We ran r²SCAN on Br1 O3 Sc1 Se1 (No. 62) and found that its valence-band separation Ev1 − Ev2 is 0.00 eV.
We ran r²SCAN on Ba5(BO3)3Br (C2221) and found that its valence-band separation Ev1 − Ev2 is 0.00 eV.
We ran r²SCAN+rVV10 on C3H4KN3O4 (No. 12) and found that its valence-band separation Ev1 − Ev2 is 0.00 eV.
When C3H9SBr (No. 11) is calculated with r²SCAN+rVV10, the valence-band separation Ev1 − Ev2 is 0.00 eV.
When LiHSeO3 (P212121) is calculated with r²SCAN, the valence-band separation Ev1 − Ev2 is 0.00 eV.
When BaAgTeBr (P4/nmm) is calculated with r²SCAN+rVV10, the valence-band separation Ev1 − Ev2 is 0.16 eV.
We ran r²SCAN on B12 Br1 H12 Rb3 (No. 166) and found that its valence-band separation Ev1 − Ev2 is 0.00 eV.
When FrOH·H2O (Cmc21) is calculated with r²SCAN, the valence-band separation Ev1 − Ev2 is 0.00 eV.
When La2 Li1 O6 Sb1 (No. 14) is calculated with r²SCAN, the valence-band separation Ev1 − Ev2 is 0.00 eV.
We ran r²SCAN+rVV10 on LiThBr5 (lithium thorium bromide) (No. 15) and found that its valence-band separation Ev1 − Ev2 is 0.00 eV.
When Bi1 S1 Sb1 Te2 (No. 160) is calculated with r²SCAN+rVV10, the valence-band separation Ev1 − Ev2 is 0.87 eV.
We ran r²SCAN on Cu2ZrS3 (copper zirconium sulfide) (No. 12) and found that its valence-band separation Ev1 − Ev2 is 0.01 eV.
We ran r²SCAN+rVV10 on Ga3ZrCl7 (gallium zirconium chloride) (No. 8) and found that its valence-band separation Ev1 − Ev2 is 0.34 eV.
We ran r²SCAN+rVV10 on Cs3BeCl5 (cesium beryllium chloride) (No. 140) and found that its valence-band separation Ev1 − Ev2 is 0.00 eV.
When As2 Ba1 Bi1 Na3 Sr2 (No. 38) is calculated with r²SCAN+rVV10, the valence-band separation Ev1 − Ev2 is 0.19 eV.
We ran r²SCAN on F2 S3 Sn1 Sr2 (No. 62) and found that its valence-band separation Ev1 − Ev2 is 0.00 eV.
We ran r²SCAN+rVV10 on Na3PrY2Te6 (sodium praseodymium yttrium telluride) (No. 12) and found that its valence-band separation Ev1 − Ev2 is 0.00 eV.
We ran r²SCAN on SnIrTe (P21) and found that its valence-band separation Ev1 − Ev2 is 0.15 eV.
We ran r²SCAN+rVV10 on AuPaCl6 (gold protactinium chloride) (No. 2) and found that its valence-band separation Ev1 − Ev2 is 0.31 eV.
We ran r²SCAN on Ba1 F1 O2 Sb1 (No. 63) and found that its valence-band separation Ev1 − Ev2 is 0.87 eV.
When Cs2MgBr4 (cesium magnesium bromide) (No. 139) is calculated with r²SCAN+rVV10, the valence-band separation Ev1 − Ev2 is 0.00 eV.
We ran r²SCAN+rVV10 on Sr3Ce2ZrP6 (strontium cerium zirconium phosphide) (No. 12) and found that its valence-band separation Ev1 − Ev2 is 0.00 eV.
When Ba4GeSi (R-3m) is calculated with r²SCAN, the valence-band separation Ev1 − Ev2 is 0.00 eV.
When Ba3ThS7 (barium thorium sulfide) (No. 44) is calculated with r²SCAN+rVV10, the valence-band separation Ev1 − Ev2 is 0.09 eV.
We ran r²SCAN+rVV10 on C10H11ClO3 (Cc) and found that its valence-band separation Ev1 − Ev2 is 0.00 eV.
When C16H14O4S2 (No. 2) is calculated with r²SCAN+rVV10, the valence-band separation Ev1 − Ev2 is 0.07 eV.
We ran r²SCAN on Cs4BaCa3F12 (cesium barium calcium fluoride) (No. 229) and found that its valence-band separation Ev1 − Ev2 is 0.00 eV.
We ran r²SCAN+rVV10 on Ba3As14 (barium arsenide) (No. 14) and found that its valence-band separation Ev1 − Ev2 is 0.00 eV.
When KLi2AcSb2 (potassium lithium actinium antimonide) (No. 164) is calculated with r²SCAN+rVV10, the valence-band separation Ev1 − Ev2 is 0.00 eV.
We ran r²SCAN on MgTa2N4 (magnesium tantalum nitride) (No. 63) and found that its valence-band separation Ev1 − Ev2 is 0.19 eV.
When zinc selenogallate (No. 111) is calculated with r²SCAN, the valence-band separation Ev1 − Ev2 is 0.00 eV.
We ran r²SCAN+rVV10 on C18H19NO2 (No. 2) and found that its valence-band separation Ev1 − Ev2 is 0.09 eV.